Crystal & Case & Functional & Remark & Result \\
\hline
gas-phase reaction Al(CH3CH(CH3)O)(CH3)2 + cyclo[OSiH2OSiH2OSiH2OSiH2] → Al(OSiH2OSiH2OSiH2OSiH2OCH(CH3)2)(CH3)2 & second reactant: a molecular model of a siloxane ring of four Si; surface modeled: silica & transition-state theory with Eckart tunneling on ωB97M-V//ωB97X-D3(BJ) & not checked against measurements; overstated, as the saddle lies below the reactants & log10 of the reaction probability per collision (100 °C, high-pressure limit) 0.0; log10 of the reaction probability per collision (200 °C, high-pressure limit) -0.1; log10 of the reaction probability per collision (300 °C, high-pressure limit) -0.7; log10 of the reaction probability per collision (400 °C, high-pressure limit) -1.7 \\
hydroxylated monoclinic ZrO$_2$(-111) with 4.5 bridging OH nm⁻² & reaction OH* + BuPO3H2 → O2P(OH)Bu* + H2O (BuPO3H2 = butylphosphonic acid), 1.33 nm² surface unit cell, gas-phase pressure of 10 Pa & transition-state theory on rev-vdW-DF2//r2SCAN+rVV10 & this method missed its lab check on sticking probabilities; an upper limit; no saddle was found; with estimated vibrations & log10 of the reaction probability per collision (250 °C) 0.0 \\
a-SiO$_2$ (4.1 OH/nm²) & reaction O-H* + Ru(EtCp)(NC4H4) → O-Ru(EtCp)* + pyrrole (Ru(EtCp)(NC4H4) = (ethylcyclopentadienyl)(pyrrolyl)ruthenium) at a full inhibitor layer of bis(dimethylamino)dimethylsilane (bound by SiMe2(NMe2)2 + H* → SiC4H12N* + C2H7N; 2.1 per nm²), 1.45 nm² surface unit cell, gas-phase pressure of 10 Pa & transition-state theory on r2SCAN+rVV10 & not checked against measurements; no saddle was found; one patch of a glass that a learned potential made; the products lie above the transition state; the slab has a lower form; with estimated vibrations & log10 of the reaction probability per collision (250 °C) -12.9 \\
reaction of ZnCl$_2$ with SiH$_4$ to form Zn(SiH$_3$)Cl and HCl in the gas phase & - & transition-state theory with Eckart tunneling on ωB97M-V//ωB97X-D3(BJ) & not checked against measurements & log10 of the reaction probability per collision (100 °C, high-pressure limit) -24.7; log10 of the reaction probability per collision (200 °C, high-pressure limit) -20.0; log10 of the reaction probability per collision (300 °C, high-pressure limit) -16.9; log10 of the reaction probability per collision (400 °C, high-pressure limit) -14.6 \\
gas-phase reaction MoCl5 + cyclo[OSiH2OSiH2OSiH2OSiH2] → Mo(OSiH2OSiH2OSiH2OSiH2Cl)Cl4 & second reactant: a molecular model of a siloxane ring of four Si; surface modeled: silica & transition-state theory with Eckart tunneling on ωB97M-V//ωB97X-D3(BJ) & not checked against measurements & log10 of the reaction probability per collision (100 °C, high-pressure limit) -13.3; log10 of the reaction probability per collision (200 °C, high-pressure limit) -12.0; log10 of the reaction probability per collision (300 °C, high-pressure limit) -11.1; log10 of the reaction probability per collision (400 °C, high-pressure limit) -10.4 \\
the gas-phase ligand exchange Pt(CH3)2(CO)2 + BH3 → PtH(CH3)(CO)2 + BH2CH3 & - & transition-state theory with Eckart tunneling on ωB97M-V//ωB97X-D3(BJ) & not checked against measurements; overstated, as the saddle lies below the reactants & log10 of the reaction probability per collision (100 °C, high-pressure limit) -5.8; log10 of the reaction probability per collision (200 °C, high-pressure limit) -5.6; log10 of the reaction probability per collision (300 °C, high-pressure limit) -5.4; log10 of the reaction probability per collision (400 °C, high-pressure limit) -5.2 \\
a-TiO$_2$ (4.1 OH/nm²) & reaction [C2H5O]* + HfCl4 → Cl* + [C2H5O]HfCl3 at a full inhibitor layer of ethanol (bound by EtOH + OH* → C2H5O* + H2O; 4.1 per nm²), 1.46 nm² surface unit cell, gas-phase pressure of 10 Pa & transition-state theory on ωB97M-V//r2SCAN+rVV10 & not checked against measurements; a higher saddle may lie on the way; no saddle was found; one patch of a glass that a learned potential made; the products lie above the transition state; with estimated vibrations & log10 of the reaction probability per collision (250 °C) 0.0 \\
the gas-phase silylation Co(CH2CHCH2)(CO)3 + SiH4 → Co(SiH3)(CO)3 + CH3CHCH2 & - & transition-state theory with Eckart tunneling on ωB97M-V//ωB97X-D3(BJ) & not checked against measurements; part of the path wasn't followed, so the barrier may be higher & log10 of the reaction probability per collision (100 °C, high-pressure limit) -17.1; log10 of the reaction probability per collision (200 °C, high-pressure limit) -14.3; log10 of the reaction probability per collision (300 °C, high-pressure limit) -12.4; log10 of the reaction probability per collision (400 °C, high-pressure limit) -11.1 \\